First-principles data

Q: What does BEEF-vdW on rev-vdW-DF2 geometries give for an ordered monolayer of the thiol C11H24S (R-SH → RS* + ½ H2, R = undecyl) on bare Cu(111) (3.64 molecules per nm², 1 per cell) (remark: not checked against measurements; without the metal adatoms that real thiolates bind)?
A: The reaction energy per molecule (from the uncoated surface and the gas, negative if favourable) is -1.30 eV.

Task: estimate the r2SCAN+rVV10 on rev-vdW-DF2 geometries result for an ordered monolayer of the alkene C12H7F17 (Si-H* + R-CH=CH2 → Si-CH2CH2R*, R = 1H,1H,2H,2H-perfluorodecyl) on H-terminated Si(111) (one H per surface Si atom) (surface density 2.23 molecules per nm², 2 in each cell) (remark: not checked against measurements).
Answer: reaction energy per molecule (from the uncoated surface and the gas, negative if favourable) -2.22 eV

Q: What does rev-vdW-DF2 give for an ordered monolayer of the carboxylic acid C9H18O2 (R-COOH → RCOO* + ½ H2, R = octyl) on (0001) face of bare cobalt (surface density 3.81 molecules per nm², 1 in each cell) (remark: not checked against measurements)?
A: The reaction energy per molecule (from the uncoated surface and the gas, negative if favourable) is -1.64 eV, the reaction energy per area (from the uncoated surface and the gas, negative if favourable) is -6.2 eV/nm² and the work function of the uncoated surface is 5.22 eV.

Task: estimate the optB88-vdW on rev-vdW-DF2 geometries result for an ordered monolayer of the phosphonic acid C2H7O3P (R-PO(OH)2 → RPO3H* + H*, R = ethyl, H* on a surface anion) on bare α-Al2O3(0001) (2.56 molecules per nm², 1 per cell) (remark: not checked against measurements; protons moved, so the layer isn't quite the equation's product; includes a rearrangement of the surface).
Answer: reaction energy per molecule (from the uncoated surface and the gas, negative if favourable) -4.75 eV

Q: What does rev-vdW-DF2 give for an ordered monolayer of the carboxylic acid C3H6O2 (R-COOH → RCOO* + H*, R = ethyl, H* on a surface anion) on clean anatase TiO₂(101) surface (surface density 3.45 molecules per nm², 2 in each cell) (remark: not checked against measurements)?
A: The reaction energy per molecule (from the uncoated surface and the gas, negative if favourable) is -1.41 eV and the reaction energy per area (from the uncoated surface and the gas, negative if favourable) is -4.8 eV/nm².

Task: estimate the BEEF-vdW on rev-vdW-DF2 geometries result for an ordered monolayer of the thiol C8H18S (R-SH → RS* + ½ H2, R = octyl) on (0001) face of bare ruthenium (surface density 5.29 molecules per nm², 1 in each cell) (remark: not checked against measurements).
Answer: reaction energy per molecule (from the uncoated surface and the gas, negative if favourable) -2.01 eV and work function of the uncoated surface 5.23 eV

Q: What does rev-vdW-DF2 give for an ordered monolayer of the alkyne C12H5F17 (R-C≡CH → RCC* + ½ H2, R = 1H,1H,2H,2H-perfluorodecyl) on (110) face of bare molybdenum (surface density 3.58 molecules per nm², 1 in each cell) (remark: not checked against measurements)?
A: The reaction energy per molecule (from the uncoated surface and the gas, negative if favourable) is -4.11 eV, the reaction energy per area (from the uncoated surface and the gas, negative if favourable) is -14.7 eV/nm² and the work function of the uncoated surface is 4.86 eV.

Task: estimate the BEEF-vdW on rev-vdW-DF2 geometries result for an ordered monolayer of the amine C12H27N (R-NH2 → RNH2*, R = dodecyl) on clean monoclinic WO₃(001) (surface density 3.69 molecules per nm², 2 in each cell) (remark: not checked against measurements).
Answer: reaction energy per molecule (from the uncoated surface and the gas, negative if favourable) -1.79 eV

Q: What does rev-vdW-DF2 give for an ordered monolayer of the thiol C12H23F3S (R-SH → RS* + ½ H2, R = 12,12,12-trifluorododecyl) on bare W(110) (4.72 molecules per nm², 1 per cell) (remark: not checked against measurements)?
A: The reaction energy per molecule (from the uncoated surface and the gas, negative if favourable) is -3.36 eV, the reaction energy per area (from the uncoated surface and the gas, negative if favourable) is -15.9 eV/nm² and the work function of the uncoated surface is 5.07 eV.

Q: What does r2SCAN+rVV10 on rev-vdW-DF2 geometries give for an ordered monolayer of the sulfonic acid C10H5F17O3S (R-SO3H → RSO3* + H*, R = 1H,1H,2H,2H-perfluorodecyl, H* on a surface anion) on clean monoclinic HfO₂(1̄11) (surface density 3.44 molecules per nm², 3 in each cell) (remark: not checked against measurements)?
A: The reaction energy per molecule (from the uncoated surface and the gas, negative if favourable) is -3.94 eV.

Q: What does BEEF-vdW on rev-vdW-DF2 geometries give for an ordered monolayer of the carboxylic acid C9H18O2 (R-COOH → RCOO* + ½ H2, R = octyl) on bare Ag(111) (5.56 molecules per nm², 2 per cell) (remark: not checked against measurements)?
A: The reaction energy per molecule (from the uncoated surface and the gas, negative if favourable) is -0.40 eV and the work function of the uncoated surface is 4.65 eV.

Task: estimate the r2SCAN+rVV10 on rev-vdW-DF2 geometries result for an ordered monolayer of the silanetriol C12H28O3Si (O-H* + R-Si(OH)3 → O-Si(OH)2R* + H2O, R = dodecyl) on (0001) face of α-quartz (SiO₂) carrying 9.7 geminal silanol groups per square nanometre (surface density 3.25 molecules per nm², 2 in each cell) (remark: not checked against measurements; the silanes aren't cross-linked).
Answer: reaction energy per molecule (from the uncoated surface and the gas, negative if favourable) -1.27 eV

Task: estimate the BEEF-vdW on rev-vdW-DF2 geometries result for an ordered monolayer of the sulfonic acid C12H26O3S (R-SO3H → RSO3* + H*, R = dodecyl, H* on a surface anion) on clean (111) facet of Cu₂O (surface density 3.23 molecules per nm², 1 in each cell) (remark: not checked against measurements; a non-stoichiometric surface may be more stable; includes a rearrangement of the surface).
Answer: reaction energy per molecule (from the uncoated surface and the gas, negative if favourable) -2.76 eV

Task: estimate the optB88-vdW on rev-vdW-DF2 geometries result for an ordered monolayer of the silanetriol C6H8O3Si (O-H* + R-Si(OH)3 → O-Si(OH)2R* + H2O, R = phenyl) on β-Si3N4(0001) with 6.0 OH and 6.0 NH per nm² (2 molecules per nm², 1 per cell) (remark: not checked against measurements; the silanes aren't cross-linked).
Answer: reaction energy per molecule (from the uncoated surface and the gas, negative if favourable) -1.22 eV

Task: estimate the r2SCAN+rVV10 on rev-vdW-DF2 geometries result for an ordered monolayer of the phosphonic acid C12H27O3P (R-PO(OH)2 → RPO3* + H2, R = dodecyl) on bare Ta(110) (3.72 molecules per nm², 2 per cell) (remark: not checked against measurements).
Answer: reaction energy per molecule (from the uncoated surface and the gas, negative if favourable) -5.33 eV and work function of the uncoated surface 5.01 eV

Task: estimate the BEEF-vdW on rev-vdW-DF2 geometries result for an ordered monolayer of the phosphonic acid C4H11O3P (R-PO(OH)2 → RPO3H* + ½ H2, R = butyl) on (111) face of bare gold (surface density 3.92 molecules per nm², 2 in each cell) (remark: not checked against measurements; without the herringbone reconstruction).
Answer: reaction energy per molecule (from the uncoated surface and the gas, negative if favourable) -0.18 eV and work function of the uncoated surface 5.39 eV